α-TeO2 in P41212, Ag on Te's site by DD-RSH-CAM → distance from the Ag atom to its nearest neighbour, O (charge +1) 2.21 Å, displacement of the Ag atom from the lattice site (charge +1) 0.28 Å, distance from the Ag atom to its nearest neighbour, O (charge -2) 2.09 Å, displacement of the Ag atom from the lattice site (charge -2) 0.30 Å, distance from the Ag atom to its nearest neighbour, O (charge -3) 2.34 Å, displacement of the Ag atom from the lattice site (charge -3) 0.46 Å